- MnO3Sn (C2/c): r2SCAN+U abs(m_spin) on Mn (SOC) 4.16 μ_B
- CeCl2RbTe (Cmcm): r2SCAN+rVV10 abs(m_spin) on Ce (SOC) 0.99 μ_B
- LiAgNpO5 (C2/c): r2SCAN abs(m_spin) on Ag (SOC) 0.29 μ_B
- Ga3Hf3IrRh2 (P-62m): r2SCAN abs(m_spin) on Ir (SOC) 0.21 μ_B